Simulation summary

Q: What does DFT (r2SCAN) give for interstitial N at the coincidence interface of B20 CoSi(001) with Ti-terminated TiN(111) (A = 1.15 nm² per solute, coincidence lattice of 6:15 surface meshes, azimuthal rotation 0°, TiN strained by 1.5% and -2.4%) (remark: this method missed its lab check; an idealized interface, with no sites tried inside the TiN; the host has moments that may be an artifact; the interface was relaxed in a higher electronic state; the conductor would break within itself first)?
A: The solute-induced change in the work of separation per solute atom in the Rice-Wang model, solute on the CoSi side after fracture (negative = embrittling) is 0.54 eV and the change in interfacial work of separation ΔW_sep per area, solute on the CoSi side after fracture is 0.08 J m-2.

Q: What does DFT (r2SCAN) give for an In atom (bonded to 5 O; to 6 O without the defect; 3.34 Å from the defect) at an O vacancy holding one H (charge -1; as H on metal; the missing O was bonded to 3 In and 1 Ga; nearest metals In at 1.8 Å, In at 2.4 Å, Ga at 2.6 Å, In at 3.5 Å and In at 3.6 Å) in amorphous multicomponent oxide with In, Ga and Zn cations in a mole ratio of 2:1:1 (remark: such values missed their lab check, which had only other elements; a learned potential made the glass; it may ionize in a larger cell; metals trap two of the electrons, and in HSE06 such forms are almost never as stable as charge +1; includes a lasting rearrangement of the glass; the sign means little, as η is near 1)?
A: The ¹¹⁵In NQCC (C_Q) is 261 MHz and the η (EFG) is 0.94.

Q: What does PBEsol on HSE06 geometries give for F_O in rutile TiO2 (charge 0, spin 1/2, about Cs symmetry, nucleus: Ti with 6 O at 1.91 to 2.03 Å, 3.54 Å from the atom with the most spin) (remark: hardly checked against measurements for such a metal; the orbital term is left out, and may be large)?
A: The titanium-47 axial hyperfine parameter b, defined by A∥ = a + 2b is -0.51 MHz.

Task: estimate the rev-vdW-DF2 result for the band of the torsion of SiH bonded to Si (mixed with the bend of H bonded to two Si; one mode per cell) at the reacting site after the step SiH2Cl* → SiH* + HCl(g) (at two bonded surface atoms (Si-SiH2Cl and Si-H)) on otherwise hydrogen-covered silicon (110) face (1.3 nm² supercell) (remark: not checked against measurements; the product may have lower forms).
Answer: IR band intensity per simulation cell (electric field along the surface normal) 1.6 km/mol

Q: What does r2SCAN+rVV10 give for Ca-substituted polar orthorhombic HfO2 with Ca on 3.12% of cation sites and 1.56% of the O sites vacant to compensate it (biaxially strained (+2%) (001) film, single Hf31CaO63 SQS, coherent polarization reversal, O-crossing path through Pbcm (cation planes traversed)) (remark: not checked against measurements)?
A: The ΔEsw (switching barrier) is 167.5 meV per formula unit, the end-point energy difference of the switching path (final minus initial) at fixed dopant arrangement is 0.0 meV per formula unit and the c-axis spontaneous polarization, half the polarization change on switching is 69.2 μC/cm².

Task: estimate the r2SCAN+rVV10 result for the band of the symmetric Si-H stretch of SiH2 bonded to I and O (one mode per cell) at the reacting site after the step O-H* + SiH2I2 → O-SiH2I* + HI on hydroxylated α-cristobalite SiO2(101) (single silanols, 4.9 OH/nm²) (1.6 nm² supercell) (remark: not checked against measurements; the product may have lower forms).
Answer: IR band intensity per simulation cell (electric field along the surface normal) 6.2 km/mol

Task: estimate the HISS result for H interstitial in amorphous In-Ga-O (In:Ga = 2:1) (180-atom cell, configuration 1, Fermi energy at the conduction band edge, ½H2 reference) (remark: a learned potential made the glass; the activation energy is too high, to judge by measurements).
Answer: E_form,min + E_mig (long-range), charge +1 0.35 eV

Task: estimate the r2SCAN ΔSCF on r2SCAN+rVV10 geometries result for a B atom (in B2H6; bonded to 4 H) of reacted B2H6 (rearranged) on amorphous Si3N4 bearing 4.3 NH2 groups and 4.3 NH groups per square nanometer (areal coverage of 0.86 per square nanometer) (remark: not checked against measurements; one small patch, and a learned potential made the glass; the surface is metastable, as it has a lower form; other products may be lower).
Answer: chemical shift ΔEb of the boron 1s binding energy relative to boron bonded to 4 hydrogen atoms and to boron in B2H6 vapour -4.47 eV, initial-state contribution to the B 1s core-level shift relative to B bonded to 4 H and B in gas-phase B2H6 -2.85 eV and ΔBE_final-state(B 1s) vs. B bonded to 4 H and B in B2H6(g) -1.62 eV

Q: What does r2SCAN-D4//PBE0-D3(BJ) give for the gas-phase reaction [Mg(nPr)2]2 → 2 Mg(nPr)2 (remark: not checked against measurements)?
A: The 298 K dissociation enthalpy is 128.3 kJ/mol.

Task: estimate the r2SCAN+rVV10//PBE0-D3(BJ) result for the gas-phase reaction CHCCHCCHCHO → CHCCCCHCHO + H (remark: not checked against measurements).
Answer: molar reaction enthalpy at 298 K 303.3 kJ/mol

Task: estimate the ωB97M-V//ωB97X-D3(BJ) result for gaseous WF2Cl2 (name: dichlorodifluorotungsten) (remark: not checked against measurements).
Answer: first vertical ionization energy 8.76 eV, IP_ad 8.31 eV, vertical electron affinity EA_v 1.22 eV and EA (adiabatic) 2.61 eV

Task: estimate the r2SCAN+rVV10 result for t-phase HfO2 (P42/nmc) with 6.25% Al (cation-site basis) and 1.56% compensating O vacancies (O-site basis) (-3% biaxial strain relative to the polar phase's (001) plane, lowest-energy orientation for this phase, one Hf30Al2O63 SQS cell) (remark: this method missed its lab check; the tetragonal cell is distorted, and is tetragonal only on average).
Answer: tr(ε^S)/3 (static, relative) 25.7, static ε33^S/ε0 (axis 3 along both the film normal and the fourfold axis) 19.9, smallest principal static relative permittivity, strain-clamped 19.2, intermediate principal low-frequency dielectric constant at constant strain, ionic plus electronic 28.2 and ε_max^S (static, largest principal value) 29.7